Calculated properties

monoclinic Ag₃F₅ [C2/m, #12] was studied in r2SCAN, where its ρλ product along the least favorable axis equals 166 ×10⁻¹⁶ Ω m² and its current spin polarization equals -100 %. Within r2SCAN, monoclinic Zr₄Ti₂Ga₃N₃ [C2/c, #15] is found to have a ΔE_f of -1.28 eV/atom. rhombohedral AuSn₂Te [R3̄m, #166] was studied in r2SCAN+rVV10, where its orbital-resolved DOS at E_F for Au 5d (eV⁻¹ per Au atom) equals 0.063, its orbital-resolved DOS at E_F for Sn 5s (eV⁻¹ per Sn atom) equals 0.073, its orbital-resolved DOS at E_F for Sn 5p (eV⁻¹ per Sn atom) equals 0.52, its orbital-resolved DOS at E_F for Te 5s (eV⁻¹ per Te atom) equals 0.040 and its orbital-resolved DOS at E_F for Te 5p (eV⁻¹ per Te atom) equals 0.25. Within r2SCAN shifted to the HSE06 gap, monoclinic SrCuInS₃ [P2₁/m, #11] is found to have a RI at 589 nm (vibration direction 36° from a) of 2.57, a refractive index at 589 nm for light polarized along b of 2.61 and a refractive index at 50° from [001] at a wavelength of 589 nm of 2.92. orthorhombic BaSrCuGe₃ [Fmmm, #69] was studied in r2SCAN, where its magnitude of the Sr quadrupole coupling constant equals 8.21 MHz, its highest Sr NQR frequency equals 1.35 MHz, its main component V_zz of the EFG tensor at Cu equals 4.87 ×10²¹ V/m², its copper electric field gradient (EFG) asymmetry parameter equals 0.02, its magnitude of the Cu quadrupole coupling constant equals 25.9 MHz and its highest Cu NQR frequency equals 13.0 MHz. Within r2SCAN, monoclinic Ca₂Cu [C2/m, #12] is found to have a Bader volume averaged over Ca sites of 23.7 Å³ and a Bader volume averaged over Cu sites of 41.1 Å³. YTa2Co9 [R-3m] was studied in r2SCAN, where its density of states at the Fermi energy equals 1.10 per eV per atom. orthorhombic V₂WIr₅ [Pbam, #55] was studied in r2SCAN, where its plasma energy equals 4.43 eV, its √⟨v_F²⟩ equals 4.36 ×10⁵ m/s, its bulk resistivity × electron mean free path equals 12.2 ×10⁻¹⁶ Ω m², its plasma frequency along the direction where it is lowest equals 3.50 eV, its maximum Drude plasma frequency equals 5.37 eV and its ρ_0λ along the best axis equals 8.08 ×10⁻¹⁶ Ω m². Within r2SCAN, hcp europium [P6₃/mmc, #194] is found to have an imaginary part of the interband dielectric function at 0.5 eV of 25, an imaginary part of the interband dielectric function at 0.75 eV of 26, an imaginary part of the interband dielectric function at 1 eV of 22, an imaginary part of the interband dielectric function at 1.25 eV of 20, an imaginary part of the interband dielectric function at 1.5 eV of 21 and an imaginary part of the interband dielectric function at 2 eV of 13. Within r2SCAN, YbAl2Si2O8 [P-3c1] is found to have a CIE L* of 33, a redness (a*) of 0.00, a CIELAB b* of -5 and a C* (CIELAB color) of 5. monoclinic KZnGaBr₄ [P2₁/m, #11] was studied in r2SCAN+rVV10, where its E(VB) − E(VB−1) equals 0.00 eV. Within HSE06, monoclinic LuCr₄Am₃O₁₂ [Pm, #6] is found to have a maximum absolute site-projected moment within Am spheres of 5.41 μ_B and a maximum absolute site-projected moment within Cr spheres of 2.42 μ_B.